Sc₃InS₆ (space group C2/c) | r²SCAN+rVV10 | bulk modulus 59 GPa
LiInSiO₄ olivine | DFT-r2SCAN | bulk modulus 112 GPa
Ti₄Os₅Al (space group P4/mmm) | DFT-r2SCAN | bulk modulus 262 GPa
NdScCl₃ (space group C2/m) | r²SCAN+rVV10 | bulk modulus 26 GPa
Tb₂Co₂Ge (space group Cmmm) | DFT-r2SCAN | bulk modulus 88 GPa
Ba10Bi4O3 (space group I4/mmm) | r²SCAN+rVV10 | bulk modulus 39 GPa
MnAl₃ (space group I4/mmm) | r²SCAN+rVV10 | bulk modulus 83 GPa
YSc₃S₆ (space group R3̄) | r²SCAN+rVV10 | bulk modulus 78 GPa
Li₆Au (space group Cmcm) | DFT-PBEsol | bulk modulus 21 GPa
AgNb₃O₈ (space group Ibam) | DFT-r2SCAN | bulk modulus 195 GPa
PdAu₂Pb₂ (space group C2/c) | DFT-r2SCAN | bulk modulus 86 GPa
BiInS2 (space group P21/m) | r²SCAN+rVV10 | bulk modulus 48 GPa
Y₁₂Ni₆Cd (space group Im3̄) | DFT-r2SCAN | bulk modulus 57 GPa
Ra₄ZrO₆ (space group R3̄c) | DFT-r2SCAN | bulk modulus 75 GPa
CaGa₂S₄ (space group R3̄m) | r²SCAN+rVV10 | bulk modulus 40 GPa
NaYS₂ (space group R3̄m) | r²SCAN+rVV10 | bulk modulus 51 GPa
Cu₂InBS₄ (space group I4̄2m) | DFT-r2SCAN | bulk modulus 95 GPa
NaNiIO₆ (space group P312) | r²SCAN+U+rVV10 | bulk modulus 76 GPa
NaCl-type HgPo | r²SCAN+rVV10 | bulk modulus 54 GPa
LiCeTiO₄ (space group P4/nmm) | DFT-r2SCAN | bulk modulus 129 GPa
Ba3CeS7 (space group Imm2) | r²SCAN+rVV10 | bulk modulus 49 GPa
Ag2ZnSiS4 (space group Pc) | DFT-r2SCAN | bulk modulus 67 GPa
Y4GaTe3 (space group P2/c) | r²SCAN+rVV10 | bulk modulus 62 GPa
IrSbTe (space group P2₁3) | DFT-r2SCAN | bulk modulus 133 GPa